First-principles data

compound & space group & case & theory & density of states within about 0.4 eV of the Fermi energy [states/eV per atom] \\
\hline
ZrSnSe$_2$S$_2$ & P2/m, no. 10 & 2 + 2 superlattice & PBE+D3(BJ) & 0.204 \\